First-principles data

CsSbTe2 [No. 160], [0001], [11-20] shear strain component = +2.4% by TASK (remark: doubtful) -> hole mass (harmonic mean over directions) 1.479 m_e
Ni3Sc2 [No. 64] by SevenNet-0 (machine-learned potential) -> energy of formation -0.52 eV per atom